DFT results

An O atom (neighbours Ga at 1.90 Å (which has 4 O), In at 2.13 Å (5 O), In at 2.23 Å (6 O), In at 2.43 Å (6 O)) in low-density a-InGaZnO₄ model with ρ = 4.75 g·cm⁻³ (quenched structure 8 without defects, reorganized into a lower-energy form, spectrum broadened by 1 eV, energy scale aligned using the measured ZnO peak) was studied in LAK with a full core hole on r²SCAN geometries (remark: such values missed their lab check; a learned potential made the glass), where its E_onset (O K-edge, σ = 0.25 Mb) equals 531.85 eV, its center of gravity of the O K-edge absorption from 528 to 548 eV equals 538.47 eV, its energy position of peak 1 of 3 in the O K-edge X-ray absorption near-edge structure equals 534.4 eV, its O K-edge XAS peak position (peak 2 of 3) equals 540.0 eV and its O K-edge XAS peak energy E_peak (3rd of 3) equals 546.2 eV.